DFT results

compound & case & theory & remark & result \\
\hline
H-covered Si(001)-2×1 with rebonded SB steps & reaction GeH4(g) + H* → GeH3* + H2(g) (exchange with a surface group; the molecule's Ge atom gives one of its own H atoms to the leaving group, and takes the surface's) at a surface Si atom that is rebonded to a step, 4.73 nm² cell & RPBE//r²SCAN+rVV10 & not checked against measurements & precursor-state adsorption energy before reaction (negative = bound) 0.13 eV; overall reaction energy, from separated reactants to separated products -0.10 eV; reaction energy from separated reactants to adsorbed products, before desorption -0.11 eV; E_des of the gaseous product 0.00 eV \\
(101) surface of α-cristobalite SiO2 with a single-silanol density of 4.9 nm⁻² & etch step (*CH2)(*O)2SiF + HF(g) → (*CH2)(*O)SiF2 + *OH (HF breaking the Si-O back bond; CH2 in place of one of the site's O neighbours), periodic slab with a lateral area of 1.63 nm² & rev-vdW-DF2//r²SCAN+rVV10 & not checked against measurements & adsorption energy of the pre-reaction complex (negative if exothermic) -0.66 eV; product energy minus the sum of the isolated reactant energies 0.19 eV; reaction energy ΔE at the best site identified (product minus isolated reactants) -0.33 eV \\